Calculated properties

Q: What does LAK on r2SCAN geometries give for an O atom (bonded to 3 In and 1 Zn; 3.16 Å from the defect) at interstitial H (charge +1; as a hydroxyl; nearest metals Zn at 2.4 Å, Zn at 2.4 Å, In at 2.5 Å, In at 2.6 Å and In at 2.7 Å) in amorphous InGaZnO_x (In/Ga/Zn molar ratio 2/1/3) (remark: such values missed their lab check; a learned potential made the glass)?
A: The ¹⁷O QCC (C_Q) is 2.38 MHz.

Q: What does r2SCAN with semicore states give for an O atom (bonded to 3 Ga at 1.83 to 1.93 Å) in amorphous In-Ga-O with In:Ga = 1:5 (undefected host, quenched structure no. 6) (remark: such values missed their lab check; a learned potential made the glass)?
A: The ¹⁷O QCC (C_Q) is 5.22 MHz.

Q: What does LAK on r2SCAN geometries give for an O atom (bonded to 2 In, 1 Ga and 1 Zn at 1.85 to 2.43 Å) in amorphous InGaZnO_x (In/Ga/Zn molar ratio 3/2/1) (undefected host, quenched structure no. 8) (remark: such values missed their lab check; a learned potential made the glass)?
A: The ¹⁷O QCC (C_Q) is -3.08 MHz.

Task: estimate the HSE06 on r2SCAN geometries result for an O atom (bonded to 3 In; 3.04 Å from the defect) at interstitial H (charge -1; as H on metal; nearest metals In at 1.7 Å, In at 2.2 Å, In at 2.6 Å, In at 2.8 Å and In at 2.9 Å) in amorphous In<sub>2</sub>O<sub>3</sub> (remark: such values missed their lab check; a learned potential made the glass; usually not the lowest form at this charge).
Answer: ¹⁷O QCC (C_Q) 5.64 MHz

Task: estimate the LAK on r2SCAN geometries result for an O atom (bonded to 1 In, 1 Ga and 2 Zn at 1.86 to 2.17 Å) in amorphous InGaZnO_x (In/Ga/Zn molar ratio 1/3/6) (undefected host, quenched structure no. 6) (remark: such values missed their lab check; a learned potential made the glass).
Answer: ¹⁷O QCC (C_Q) 1.47 MHz

Q: What does LAK on r2SCAN geometries give for an O atom (bonded to 3 In and 1 Zn; 3.19 Å from the defect) at interstitial H (charge +1; as a hydroxyl; nearest metals Zn at 2.3 Å, In at 2.6 Å, In at 2.6 Å, In at 2.6 Å and In at 3.0 Å) in amorphous InGaZnO_x (In/Ga/Zn molar ratio 3/1/1) (remark: such values missed their lab check; a learned potential made the glass; the structure isn't a minimum in HSE06; includes a lasting rearrangement of the glass)?
A: The ¹⁷O QCC (C_Q) is 2.35 MHz.

Q: What does HSE06 on r2SCAN geometries give for an O atom (bonded to 3 Ga; 2.09 Å from the defect) at an O vacancy holding one H (charge -1; as H on metal; the missing O was bonded to 3 Ga; nearest metals Ga at 1.4 Å, Ga at 1.7 Å, Ga at 2.1 Å, Ga at 3.1 Å and Ga at 3.5 Å) in amorphous Ga<sub>2</sub>O<sub>3</sub> (remark: such values missed their lab check; a learned potential made the glass; metals trap two of the electrons)?
A: The ¹⁷O QCC (C_Q) is 4.76 MHz.

Q: What does r2SCAN with semicore states give for an O atom (bonded to 1 In and 2 Ga at 1.83 to 2.18 Å) in amorphous InGaZnO_x (In/Ga/Zn molar ratio 1/1/4) (undefected host, quenched structure no. 6) (remark: such values missed their lab check; a learned potential made the glass)?
A: The ¹⁷O QCC (C_Q) is 4.29 MHz.

Task: estimate the LAK on r2SCAN geometries result for an O atom (bonded to 2 Ga and 1 Zn; 2.64 Å from the defect) at interstitial H (charge -1; as H on metal; nearest metals Ga at 1.7 Å, Zn at 1.8 Å, Ga at 2.2 Å, Zn at 3.0 Å and Ga at 3.1 Å) in amorphous Ga-Zn-O with Ga:Zn = 2:1 (remark: such values missed their lab check; a learned potential made the glass; usually not the lowest form at this charge).
Answer: ¹⁷O QCC (C_Q) 4.83 MHz

Q: What does r2SCAN give for an O atom (bonded to 3 In and 1 Zn; 3.15 Å from the defect) at interstitial H (charge +1; as a hydroxyl; nearest metals Zn at 2.4 Å, In at 2.6 Å, In at 2.8 Å, In at 2.8 Å and In at 3.4 Å) in amorphous In-Zn-O with In:Zn = 2:1 (remark: such values missed their lab check; a learned potential made the glass; includes a lasting rearrangement of the glass)?
A: The ¹⁷O QCC (C_Q) is -3.27 MHz and the EFG tensor asymmetry is 0.89.

Q: What does r2SCAN give for an O atom (bonded to 2 Ga and 1 Zn; 3.04 Å from the defect) at an O vacancy holding two H (charge +2; as one H on metal and a hydroxyl; the missing O was bonded to 3 Ga; nearest metals Ga at 1.8 Å, Ga at 2.0 Å, Ga at 2.2 Å, Ga at 3.1 Å and Zn at 3.6 Å) in amorphous Ga-Zn-O with Ga:Zn = 5:1 (remark: such values missed their lab check; a learned potential made the glass)?
A: The ¹⁷O QCC (C_Q) is 6.06 MHz and the EFG tensor asymmetry is 0.09.

Q: What does LAK on r2SCAN geometries give for an O atom (bonded to 2 Ga and 1 Zn at 1.83 to 1.93 Å) (the higher in coupling of 2 such) in amorphous Ga-Zn-O with Ga:Zn = 1:2 (undefected host, quenched structure no. 3) (remark: such values missed their lab check; a learned potential made the glass)?
A: The ¹⁷O QCC (C_Q) is 5.16 MHz.

Q: What does r2SCAN give for an O atom (bonded to 1 In and 3 Zn; to 1 In and 4 Zn without the defect; 3.54 Å from the defect) at an O vacancy holding one H (charge +1; as H on metal; the missing O was bonded to 4 Zn; nearest metals Zn at 1.9 Å, Zn at 1.9 Å, Zn at 2.4 Å, Zn at 3.1 Å and Zn at 3.2 Å) in amorphous In-Zn oxide (In:Zn = 1:2) (remark: such values missed their lab check; a learned potential made the glass)?
A: The ¹⁷O QCC (C_Q) is -2.31 MHz and the EFG tensor asymmetry is 0.25.

Q: What does r2SCAN give for an O atom (bonded to 2 Ga and 2 Zn; 2.85 Å from the defect) at interstitial H (charge -1; as a hydroxyl; nearest metals Zn at 2.4 Å, Ga at 2.6 Å, In at 2.7 Å, In at 2.8 Å and Ga at 3.0 Å) in amorphous InGaZnO_x (In/Ga/Zn molar ratio 2/3/1) (remark: such values missed their lab check; a learned potential made the glass; it may ionize in a larger cell; metals trap two of the electrons, and in HSE06 such forms are almost never as stable as charge +1)?
A: The ¹⁷O QCC (C_Q) is -1.68 MHz and the EFG tensor asymmetry is 0.77.

Task: estimate the r2SCAN result for an O atom (bonded to 2 In and 2 Zn; 3.80 Å from the defect) at an O vacancy holding one H (charge +1; as H on metal; the missing O was bonded to 4 Zn; nearest metals Zn at 1.9 Å, Zn at 2.0 Å, Zn at 2.1 Å, Zn at 3.1 Å and Zn at 3.1 Å) in amorphous In-Zn-O with In:Zn = 1:5 (remark: such values missed their lab check; a learned potential made the glass).
Answer: ¹⁷O QCC (C_Q) -3.10 MHz and EFG tensor asymmetry 0.30

Task: estimate the r2SCAN result for an O atom (bonded to 3 In; 3.09 Å from the defect) at interstitial H (charge -1; as H on metal; nearest metals Zn at 1.7 Å, In at 2.2 Å, In at 2.4 Å, Zn at 3.1 Å and In at 3.1 Å) in amorphous In-Zn-O with In:Zn = 5:1 (remark: such values missed their lab check; a learned potential made the glass; usually not the lowest form at this charge; includes a lasting rearrangement of the glass).
Answer: ¹⁷O QCC (C_Q) 4.59 MHz and EFG tensor asymmetry 0.65

Q: What does r2SCAN give for an O atom (bonded to 2 In and 1 Zn; 2.44 Å from the defect) at an O vacancy holding one H (charge -1; as H on metal; the missing O was bonded to 3 In and 1 Ga; nearest metals In at 2.2 Å, In at 2.6 Å, Ga at 2.7 Å, In at 2.8 Å and In at 3.3 Å) in amorphous InGaZnO_x (In/Ga/Zn molar ratio 5/1/6) (remark: such values missed their lab check; a learned potential made the glass; it may ionize in a larger cell; metals trap two of the electrons, and in HSE06 such forms are almost never as stable as charge +1)?
A: The ¹⁷O QCC (C_Q) is 2.57 MHz and the EFG tensor asymmetry is 0.82.

Q: What does LAK on r2SCAN geometries give for an O atom (bonded to 3 Ga; 3.45 Å from the defect) at an O vacancy (charge +2; the missing O was bonded to 1 In and 2 Ga; nearest metals In at 2.2 Å, Ga at 2.4 Å, Ga at 2.8 Å, In at 2.9 Å and In at 3.4 Å) in amorphous In-Ga-O with In:Ga = 1:1 (remark: such values missed their lab check; a learned potential made the glass; includes a lasting rearrangement of the glass)?
A: The ¹⁷O QCC (C_Q) is 4.29 MHz.

Q: What does r2SCAN give for an O atom (bonded to 1 In, 1 Ga and 2 Zn; 3.62 Å from the defect) at an O vacancy holding one H (charge -1; as H on metal; the missing O was bonded to 2 Ga and 1 Zn; nearest metals Ga at 1.4 Å, Ga at 2.1 Å, Zn at 2.6 Å, Ga at 2.9 Å and Ga at 3.1 Å) in amorphous In-Ga-Zn oxide (In:Ga:Zn = 1:2:1) (remark: such values missed their lab check; a learned potential made the glass; it may ionize in a larger cell; metals trap two of the electrons, and in HSE06 such forms are almost never as stable as charge +1; the sign means little, as η is near 1)?
A: The ¹⁷O QCC (C_Q) is 2.19 MHz and the EFG tensor asymmetry is 0.99.

Task: estimate the r2SCAN result for an O atom (bonded to 3 In and 1 Ga; 3.32 Å from the defect) at interstitial H (charge -1; as H on metal; nearest metals Ga at 1.7 Å, In at 2.0 Å, Ga at 2.6 Å, In at 3.6 Å and Ga at 3.7 Å) in amorphous In-Ga-O with In:Ga = 3:1 (remark: such values missed their lab check; a learned potential made the glass; usually not the lowest form at this charge).
Answer: ¹⁷O QCC (C_Q) -2.79 MHz and EFG tensor asymmetry 0.72

Task: estimate the r2SCAN with semicore states result for an O atom (bonded to 2 Ga and 1 Zn at 1.81 to 1.95 Å) in amorphous Ga-Zn oxide (Ga:Zn = 1:1) (defect-free, quenched sample 3) (remark: such values missed their lab check; a learned potential made the glass).
Answer: ¹⁷O QCC (C_Q) 6.14 MHz

Q: What does LAK on r2SCAN geometries give for an O atom (bonded to 3 In and 1 Ga; 3.90 Å from the defect) at interstitial H (charge -1; as a hydroxyl; nearest metals In at 2.4 Å, In at 2.5 Å, In at 2.5 Å, In at 2.6 Å and Ga at 3.0 Å) in amorphous In-Ga oxide (In:Ga = 2:1) (remark: such values missed their lab check; a learned potential made the glass; metals trap two of the electrons, and in HSE06 such forms are almost never as stable as charge +1; includes a lasting rearrangement of the glass)?
A: The ¹⁷O QCC (C_Q) is -1.76 MHz.

Task: estimate the r2SCAN result for an O atom (bonded to 2 In and 1 Ga; 3.02 Å from the defect) at an O vacancy holding two H (charge +2; as one H on metal and a hydroxyl; the missing O was bonded to 3 In and 1 Zn; nearest metals In at 2.1 Å, In at 2.3 Å, Zn at 2.3 Å, In at 2.6 Å and Ga at 3.3 Å) in amorphous InGaZnO_x (In/Ga/Zn molar ratio 4/1/1) (remark: such values missed their lab check; a learned potential made the glass).
Answer: ¹⁷O QCC (C_Q) 4.79 MHz and EFG tensor asymmetry 0.30

Q: What does HSE06 on r2SCAN geometries give for an O atom (bonded to 1 Ga and 3 Zn; 3.75 Å from the defect) at interstitial H (charge +1; as a hydroxyl; nearest metals Zn at 2.4 Å, Ga at 2.5 Å, Zn at 2.6 Å, Zn at 2.6 Å and Zn at 2.8 Å) in amorphous Ga-Zn-O with Ga:Zn = 1:5 (remark: such values missed their lab check; a learned potential made the glass; includes a lasting rearrangement of the glass; the sign means little, as η is near 1)?
A: The ¹⁷O QCC (C_Q) is 3.10 MHz.

Q: What does r2SCAN with semicore states give for an O atom (bonded to 1 In, 1 Ga and 2 Zn at 1.90 to 2.33 Å) in amorphous In-Ga-Zn oxide (In:Ga:Zn = 1:3:2) (defect-free, quenched sample 6) (remark: such values missed their lab check; a learned potential made the glass)?
A: The ¹⁷O QCC (C_Q) is 4.57 MHz.

Q: What does r2SCAN give for an O atom (bonded to 4 Zn; 3.01 Å from the defect) at an O vacancy holding one H (charge +1; as H on metal; the missing O was bonded to 1 In and 3 Zn; nearest metals Zn at 1.8 Å, In at 2.1 Å, Zn at 2.5 Å, Zn at 2.6 Å and Zn at 2.9 Å) in amorphous In-Zn-O with In:Zn = 1:3 (remark: such values missed their lab check; a learned potential made the glass)?
A: The ¹⁷O QCC (C_Q) is -1.79 MHz and the EFG tensor asymmetry is 0.89.

Q: What does LAK on r2SCAN geometries give for an O atom (bonded to 2 In and 2 Ga at 1.87 to 2.51 Å) in amorphous In-Ga oxide (In:Ga = 1:2) (defect-free, quenched sample 5) (remark: such values missed their lab check; a learned potential made the glass)?
A: The ¹⁷O QCC (C_Q) is 4.38 MHz.

Task: estimate the r2SCAN result for an O atom (neighbours Zn at 1.92 Å (which has 4 O), Zn at 2.06 Å (4 O), In at 2.13 Å (5 O), In at 2.37 Å (6 O); 2.03 Å from the defect) at an O vacancy (charge +2; the missing O was bonded to 1 In and 3 Zn; nearest metals Zn at 2.2 Å, In at 2.2 Å, Zn at 2.3 Å, Zn at 2.3 Å and In at 2.8 Å) in amorphous InGaZnO_x (In/Ga/Zn molar ratio 5/1/3) (remark: such values missed their lab check; a learned potential made the glass).
Answer: ¹⁷O QCC (C_Q) 2.11 MHz and EFG tensor asymmetry 0.21

Task: estimate the LAK on r2SCAN geometries result for an O atom (bonded to 3 Ga; 2.70 Å from the defect) at interstitial H (charge -1; as a hydroxyl; nearest metals Ga at 2.5 Å, Ga at 2.5 Å, Ga at 2.7 Å, Ga at 2.9 Å and Zn at 2.9 Å) in amorphous InGaZnO_x (In/Ga/Zn molar ratio 1/4/1) (remark: such values missed their lab check; a learned potential made the glass; metals trap two of the electrons, and in HSE06 such forms are almost never as stable as charge +1; includes a lasting rearrangement of the glass).
Answer: ¹⁷O QCC (C_Q) 3.91 MHz

Q: What does LAK on r2SCAN geometries give for an O atom (bonded to 2 In and 1 Zn; to 3 In and 1 Zn without the defect; 2.45 Å from the defect) at an O vacancy (charge +2; the missing O was bonded to 3 In; nearest metals In at 2.5 Å, In at 2.6 Å, In at 3.0 Å, Zn at 3.2 Å and Zn at 3.4 Å) in amorphous InGaZnO_x (In/Ga/Zn molar ratio 3/1/2) (remark: such values missed their lab check; a learned potential made the glass)?
A: The ¹⁷O QCC (C_Q) is 5.13 MHz.